DFT results

[r²SCAN+SOC] AgAu₇In₂Sn₂ (C2/m, monoclinic), antimony-for-tin substitution, site fraction 1/4 (remark: doubtful): DOS within ~0.4 eV of E_F = 0.333 states/eV per atom